An O atom (bonded to 1 In and 2 Ga at 1.87 to 2.21 Å) in amorphous ternary oxide containing indium and gallium in a mole ratio of 1 to 2 (defect-free, quenched sample 2) was studied in r2SCAN with semicore states (remark: such values missed their lab check; a learned potential made the glass), where its quadrupole coupling C_Q of ¹⁷O equals 4.23 MHz. Within LAK on r2SCAN geometries, an O atom (bonded to 3 Ga; 3.22 Å from the defect) at interstitial H (charge -1; as H on metal; nearest metals Ga at 1.6 Å, Ga at 2.4 Å, Ga at 2.6 Å, Ga at 2.9 Å and Ga at 2.9 Å) in amorphous Ga2O3 (remark: such values missed their lab check; a learned potential made the glass; the structure isn't a minimum in HSE06; usually not the lowest form at this charge) is found to have a quadrupole coupling C_Q of ¹⁷O of 4.56 MHz. An O atom (bonded to 1 In, 1 Ga and 1 Zn at 1.84 to 2.21 Å) in In-Ga-Zn oxide (amorphous, 3:1:1 metal atomic ratio) (defect-free, quenched sample 3) was studied in r2SCAN with semicore states (remark: such values missed their lab check; a learned potential made the glass), where its quadrupole coupling C_Q of ¹⁷O equals 4.43 MHz. Within r2SCAN with semicore states, an O atom (bonded to 1 In, 1 Ga and 1 Zn at 1.87 to 2.19 Å) in In-Ga-Zn oxide (amorphous, 2:2:1 metal atomic ratio) (defect-free, quenched sample 4) (remark: such values missed their lab check; a learned potential made the glass) is found to have a quadrupole coupling C_Q of ¹⁷O of 4.29 MHz.